Computed values

clean Pt(111), reaction BCl3 → BCl2* + Cl* (dissociative adsorption), 1.07 nm² cell by r²SCAN+rVV10 (remark: its electronic state is in doubt) -> B-Cl distance at the transition state (a bond that the reaction breaks) 2.46 Å, lower bound on the transition state's imaginary frequency 170 cm-1
Ru(C6H6)(chd) adsorbed on Al-terminated RuAl(100) precovered with 1.2 chd per nm², 1.61 nm² cell, chd: 1,3-cyclohexadiene by r²SCAN+rVV10//rev-vdW-DF2 (remark: the same calculation in rev-vdW-DF2 missed its lab check on clean surfaces) -> adsorption energy (negative if bound) -0.84 eV, change in adsorption energy from the clean surface (positive if weaker) -0.16 eV
bare GaAs(110), surface Ga atom (bonded to 3 As, and to P of the adsorbate; 0.5 Å below the adsorbate-free surface's top heavy atom) beside intact adsorbed PH3, coverage 0.74 per nm² by PBEsol ΔSCF on r²SCAN+rVV10 geometries (remark: its lab check passed, but had no case like this) -> core-level Ga 2p3/2 binding-energy shift (relative to the substrate's own line) 0.12 eV
α-cristobalite SiO2(101) with 4.9 single silanols per nm², band of the Si-O stretch of OH bonded to Hf and Si (one mode per cell) at the reacting site after the step O-HfCl3* + glycol → O-HfCl2(OCH2CH2OH)* + HCl (earlier: HfCl4 binds at O-H and loses Cl as HCl), 1.6 nm² cell by r²SCAN+rVV10 (remark: the product may have lower forms) -> mean length of the stretching bonds 1.676 Å, Cartesian force constant between the bond's two atoms (along the bond) 18.8 eV/Å²
bare Rh(111), ordered monolayer of the amine C6H7N (R-NH2 → RNH2*, R = phenyl), 3.22 molecules per nm², 1 per cell by BEEF-vdW on rev-vdW-DF2 geometries (remark: not checked against measurements) -> reaction energy per molecule (from the uncoated surface and the gas, negative if favourable) -0.84 eV, work function of the uncoated surface 5.37 eV
the gas-phase protolysis Rh(hfac)(CO)2 + CH3CH(CH3)OH → Rh(CH3CH(CH3)O)(CO)2 + Hhfac, Hhfac: hexafluoroacetylacetone (enol), hfac: hexafluoroacetylacetonate by ωB97X-D3(BJ) -> Rh-O distance (reacting bond in the first reactant) 2.05 Å, Rh-O Mayer bond order (reacting bond in the first reactant) 0.74, Hirshfeld charge on the Rh in the first reactant 0.25 e, H-O distance (reacting bond in the second reactant) 0.96 Å, H-O Mayer bond order (reacting bond in the second reactant) 0.98
reaction Ru(CH2CHCHCH2)(PhEt)* → Ru(CH2CHCHCH2)* + PhEt* on Ru(0001) precovered with 7.5 O per nm², 1.59 nm² cell, PhEt: ethylbenzene by harmonic transition-state theory on optB88-vdW//rev-vdW-DF2 (remark: the same calculation in rev-vdW-DF2 missed its lab check on clean surfaces' barriers; an adsorbate's ring lies on the surface, and has nearly left its metal; an adsorbed state may be short-lived; the saddle is mainly another motion than the bond's breaking; may be too fast, as any rise to the separated fragments isn't counted) -> log10 of the forward rate constant in s⁻¹ (200 °C) 12.5, log10 of the forward rate constant in s⁻¹ (300 °C) 12.6, log10 of the forward rate constant in s⁻¹ (400 °C) 12.7
polar orthorhombic (Pca21) HfO2 with La on 12.5% of the cation sites and compensating vacancies on 3.12% of the O sites, (001) film at +2% biaxial strain, one quasi-random Hf28La4O62 cell, single domain, axis 1 the long one and 3 along the polarization as counted from fluorite by DFT (r2SCAN) (remark: not checked against measurements; the polar phase is strongly distorted) -> elastic constant C11 225 GPa, elastic constant C22 311 GPa, elastic constant C33 337 GPa, elastic constant C23 108 GPa, elastic constant C13 79 GPa, elastic constant C12 73 GPa